Calculated properties

compound; case; method; remark; Mo 3d5/2 core-level shift (CLS) referenced to Mo with 2 O and 2 Cl neighbors in the free MoO₂Cl₂ molecule, with the adsorbate-free substrate's work function added [eV]
Ru(0001)-(2×2) with 0.25 ML of O in hcp sites; Mo atom (bonded to 2 O and 2 Cl, and to O of the surface) of intact adsorbed MoO2Cl2, 0.99 nm⁻² coverage; RPBE ΔSCF on r2SCAN+rVV10 geometries; "not checked against measurements; at best metastable, as a reacted form is lower; about the mean of a spin-split line; less sure for a transition metal in a compound"; -4.80